First-principles data

Ba3Sb2P (P-62m) by HSE06+SOC → S$_{undoped}$(300 K) with DOS scattering -633 uV/K, S$_{undoped}$(600 K) with DOS scattering -333 uV/K, S$_{undoped}$(900 K) with DOS scattering -260 uV/K
PrSF (P4/nmm), holes by r2SCAN+SOC → absolute Seebeck coefficient S(T = 300 K) at doping level N = 1e+18 cm⁻³ 522 uV/K, absolute Seebeck coefficient S(T = 300 K) at doping level N = 1e+19 cm⁻³ 328 uV/K, absolute Seebeck coefficient S(T = 300 K) at doping level N = 1e+20 cm⁻³ 164 uV/K, absolute Seebeck coefficient S(T = 300 K) at doping level N = 1e+21 cm⁻³ 72 uV/K